Computed values

crystal & symmetry & functional & formation energy [eV/atom] \\
\hline
rhombohedral As1 I6 Na1 Tl2 & R3, #146 & r2SCAN+rVV10 & -0.61 \\
triclinic Cl8 K1 Pu1 Sn2 & P-1, #2 & r2SCAN+rVV10 & -1.78 \\